Crystal	Symmetry	System	Method	Remark	net spin magnetisation per cell [μ_B]	Largest atomic spin magnetic moment [μ_B]
melilite-type CoBa<sub>2</sub>Ge<sub>2</sub>O<sub>7</sub>	-	neutral O vacancy (next to 1 Co and 1 Ge), 24-atom cell	DFT (PBEsol)	-	6	2.435
YGe<sub>2</sub>TaO<sub>8</sub>	I-4m2	neutral Ge vacancy (site 2 of 2), 36-atom cell	SCAN	-	4	0.695
InGa2P2Sb	Cm	neutral Ga vacancy (next to 2 P and 2 Sb), 36-atom cell	DFT (r2SCAN)	doubtful	0.309	0.084
lead hafnium titanium oxide Pb<sub>3</sub>Hf<sub>2</sub>TiO<sub>9</sub>	P3m1	neutral Ti on the Pb site (site 1 of 3), 30-atom cell	DFT (PBEsol)	-	2.001	1.233